Crystal, Symmetry, Functional, Mean plasma frequency [eV]
hexagonal potassium calcium copper antimonide K₂CaCu₃Sb₃, P6₃/mcm, "r²SCAN, from the Fermi surface", 3.80
CsRhPt3P2, P4/nmm, "r²SCAN, from the Fermi surface", 3.10
tetragonal intermetallic FeIr₄, I4/mmm, "r²SCAN, from the Fermi surface", 5.50
monoclinic lutetium nickel iridium boride Lu₃Ni₂Ir₄B₃, C2, "r²SCAN, from the Fermi surface", 2.17
monoclinic rubidium cadmium indium arsenide Rb₂Cd₃InAs₄, Cm, "r²SCAN+rVV10, from the Fermi surface", 1.83
hexagonal intermetallic ZrNiIn, P6̄2m, "r²SCAN+rVV10, from the Fermi surface", 2.58
Ru2Al3, I4/mmm, "r²SCAN, from the Fermi surface", 4.40
tetragonal intermetallic TaIr, P4/mmm, "PBE, from the Fermi surface", 7.42